NbPt2Al3 in Pmc21
functional: MACE-MPA-0 (machine-learned potential)
remark: doubtful: it relaxed to a cell whose proportions differ from the given one's by over 8%
arithmetic mean of the Voigt and Reuss shear moduli: 56.11 GPa
modulus of elasticity (Hill average): 150.3 GPa
Poisson's ratio (Voigt–Reuss–Hill average): 0.339
aggregate compressional wave velocity VP: 4.782 km s⁻¹
transverse acoustic velocity vT in polycrystalline form: 2.360 km s⁻¹
Debye temperature from elastic constants: 316.4 K

Ca2Br3Cl in Pm
functional: PBEsol
arithmetic mean of the Voigt and Reuss shear moduli: 10.75 GPa
modulus of elasticity (Hill average): 27.67 GPa
highest phonon frequency at q = 0 for the cell used in the calculation: 223.1 cm-1
mixing enthalpy with respect to Pnnm CaBr2 and Pnnm CaCl2: 2.367 meV/atom
Poisson's ratio (Voigt–Reuss–Hill average): 0.287
aggregate compressional wave velocity VP: 3.358 km s⁻¹

Mn2SbBi in P-6m2
functional: MACE-MPA-0 (machine-learned potential)
arithmetic mean of the Voigt and Reuss shear moduli: 32.16 GPa
modulus of elasticity (Hill average): 82.26 GPa
elastic stiffness c11: 89.42 GPa
elastic stiffness c12: 46.91 GPa
elastic stiffness c13: 47.68 GPa
elastic stiffness c33: 94.98 GPa

SrLa2S2Se2 in Cc
functional: SevenNet-0 (machine-learned potential)
arithmetic mean of the Voigt and Reuss shear moduli: 22.48 GPa
modulus of elasticity (Hill average): 59.38 GPa
Poisson's ratio (Voigt–Reuss–Hill average): 0.320

PtAuGe8 in C222
functional: PET-OMat-S (machine-learned potential)
arithmetic mean of the Voigt and Reuss shear moduli: 24.83 GPa
modulus of elasticity (Hill average): 66.90 GPa
highest phonon frequency at q = 0 for the cell used in the calculation: 189.9 cm-1

Ga4Sb2AsP in P-42m
functional: PBEsol
arithmetic mean of the Voigt and Reuss shear moduli: 37.04 GPa
modulus of elasticity (Hill average): 92.57 GPa
highest phonon frequency at q = 0 for the cell used in the calculation: 315.0 cm-1
mixing enthalpy with respect to P-43m Ga4As3P and P-43m Ga4Sb3P: 18.39 meV/atom
Poisson's ratio (Voigt–Reuss–Hill average): 0.249
empirically estimated Vickers hardness: 5.593 GPa

Pt3PdBi3Sb5 in P1
functional: MACE-MPA-0 (machine-learned potential)
arithmetic mean of the Voigt and Reuss shear moduli: 34.35 GPa
modulus of elasticity (Hill average): 91.12 GPa
highest phonon frequency at q = 0 for the cell used in the calculation: 169.8 cm-1
mixing enthalpy with respect to R-3 Pt3PdBi8 and R-3 Pt3PdSb8: 6.683 meV/atom
Poisson's ratio (Voigt–Reuss–Hill average): 0.327
aggregate compressional wave velocity VP: 3.514 km s⁻¹

Sn3HgSeTe3 in Amm2
functional: SevenNet-0 (machine-learned potential)
arithmetic mean of the Voigt and Reuss shear moduli: 12.93 GPa
modulus of elasticity (Hill average): 32.48 GPa
highest phonon frequency at q = 0 for the cell used in the calculation: 128.7 cm-1